DFT results

formula  theory  remark  closest Ta(ads)–N(surf) contact [Å]  d_min(Ta_ads-Ta_surf) [Å]  closest Br(ads)–Ta(surf) contact [Å]  closest N(ads)–Ta(surf) contact [Å]  longest Ta–Br bond in the adsorbed species [Å]  Ta–N bond distance in the adsorbate [Å]
Ta(NH)Br3 on N-terminated ε-TaN(10-11)  rev-vdW-DF2  some starts fell apart, so it may be short-lived  2.02  2.76  2.80  2.15  2.78  2.09